Calculated properties

tetragonal ordered ZnS₀.₂₅Se₀.₇₅ [P4̄m2]; DFT (PBEsol); elastic constant C33: 92.14 GPa; elastic constant C44: 40.64 GPa; ν_H: 0.310; aggregate compressional wave velocity V_P: 4.609 km/s; S-wave velocity of the polycrystalline material: 2.417 km/s; Debye characteristic temperature from elastic data: 289.1 K
BaCaMg2In2 [P-3m1]; hybrid DFT (HSE06); elastic constant C33: 47.89 GPa; elastic constant C44: 16.72 GPa; ν_H: 0.209; aggregate compressional wave velocity V_P: 3.871 km/s; S-wave velocity of the polycrystalline material: 2.347 km/s; Debye characteristic temperature from elastic data: 244.8 K
rhombohedral W₂NiAl₃ [R3̄m]; DFT (PBEsol); elastic constant C33: 473.5 GPa; elastic constant C44: 137.7 GPa; ν_H: 0.224; aggregate compressional wave velocity V_P: 6.178 km/s; S-wave velocity of the polycrystalline material: 3.684 km/s; Debye characteristic temperature from elastic data: 509.6 K
tetragonal Li₂LaAlO₄ [I4̄2m]; DFT (PBEsol); elastic constant C33: 142.7 GPa; elastic constant C44: 51.26 GPa; ν_H: 0.305; aggregate compressional wave velocity V_P: 6.524 km/s; S-wave velocity of the polycrystalline material: 3.458 km/s; Debye characteristic temperature from elastic data: 516.2 K